HSE06 run on In4GaAlN6 in P3, neutral N interstitial, 36-atom cell finished: computed highest occupied to lowest unoccupied eigenvalue gap = 0.588 eV, total spin moment per cell = 1 Bohr magnetons, highest spin magnetic moment among all atomic sites = 0.276 Bohr magnetons
SCAN run on SiSb4Te7 in P-3m1, Sn substituting for Sb (site 1 of 2), 1 in 12 finished: computed highest occupied to lowest unoccupied eigenvalue gap = 0.000 eV